When the reaction O-H* + MoO2Cl2 → O-MoO2Cl* + HCl at a full inhibitor layer of butanoic acid (bound by nPrCOOH + OH* → C4H7O2* + H2O; 3.4 per nm²) on amorphous SiO2 with 4.1 OH/nm² (1.45 nm² supercell, gas pressure 10 Pa) is calculated with transition-state theory on optB88-vdW//r²SCAN+rVV10 (remark: not checked against measurements; an unconfirmed saddle; one patch of a glass that a learned potential made; the slab has a lower form; with estimated vibrations), the k_B T² d ln k/dT for the reaction from the adsorbed state at 400 °C is 1.66 eV, the log10 k_fwd (k_fwd in s⁻¹, adsorbed reactant) at 400 °C is 0.8, the common logarithm of the rate coefficient for the reverse process (per second) at 400 °C is 11.8 and the lg of the reactive collision probability at the surface at 400 °C is -10.6.
We ran transition-state theory on r²SCAN+rVV10 on the reaction [C5HF6O2]* + RuO4 → [C5HF6O2]O2RuO2* at a full inhibitor layer of hexafluoroacetylacetone (enol) (bound by Hhfac + NH2* → C5HO2F6* + NH3; 1.7 per nm²), less one molecule per cell, on NH2/NH-terminated amorphous Si3N4 (4.3 NH2/nm², 4.3 NH/nm²) (1.16 nm² supercell, gas pressure 10 Pa) (remark: not checked against measurements; its edge-sharing tetrahedra may be unusually reactive; one patch of a glass that a learned potential made; the slab has a lower form; with estimated vibrations) and found that its k_B T² d ln k/dT for the reaction from the adsorbed state at 250 °C is 0.68 eV, its log10(ν / s⁻¹) of the reaction out of the adsorbed state at 250 °C is 11.9, its log10 k_fwd (k_fwd in s⁻¹, adsorbed reactant) at 250 °C is 5.3, its common logarithm of the rate coefficient for the reverse process (per second) at 250 °C is -0.9 and its log10 of the site-normalised forward rate (s⁻¹) at 250 °C, reverse step neglected is 0.7.